Calculated properties

With HSE06 with spin-orbit coupling where it matters, at 300 K, we obtain for Si2O3Cl2 [I-42d] a conduction-band DOS effective mass from HSE06 of 0.51 m0.
Calculations on ordered CdIn0.5Ga0.5GeN3 [P1] (carriers: electrons) with HSE06 with spin-orbit coupling where it matters, at 300 K yield a conduction-band DOS effective mass from HSE06 of 0.17 m0.